DFT results

## 4H-silicon carbide (P6_3mc), cobalt in an interstitial position (Co_i), 4H polytype, charge +1, spin 1, about C3v symmetry, nucleus: C with 4 Si at 1.87 to 1.98 Å and 1 Co at 2.12 Å, 2.12 Å from the atom with the most spin, mean of 3 alike
HSE06 results
principal ¹³C hyperfine coupling constant of smallest magnitude: 8.78 MHz
A(¹³C) principal value (second largest in magnitude): 9.08 MHz
largest-magnitude principal value of the ¹³C hyperfine tensor: 15.7 MHz
core polarisation term of the ¹³C isotropic HFCC: -0.06 MHz